{"formula": "cubic Co₄HfMg", "sg": "F4̄3m", "xc": "r²SCAN + spin-orbit coupling", "orbital magnetic moment of hafnium with spins along the a axis [μB]": -0.025, "orbital magnetic moment of cobalt with spins along the a axis [μB]": 0.086}
{"formula": "monoclinic Ca₃MoO₆", "sg": "P2₁/c", "xc": "r2SCAN meta-GGA", "mh* (6° from c*) [m_e]": 3.0, "m*h,b [m_e]": 8.5, "hole effective mass mh* at 6° from [100] [m_e]": 12}
{"formula": "orthorhombic Al₃Ta₂", "sg": "Fdd2", "xc": "r2SCAN meta-GGA", "abs. cross section per particle volume (small sphere in water, 400–700 nm) [μm²/μm³]": 12, "abs. cross section per particle volume (small sphere in water, 700–1350 nm) [μm²/μm³]": 5.8}
{"formula": "tetragonal Ba₂GaPt₄Sb₃", "sg": "P4̄m2", "case": "121Sb Mössbauer spectrum", "xc": "r2SCAN meta-GGA", "mean isomer shift δ with respect to InSb [mm/s]": 1.12}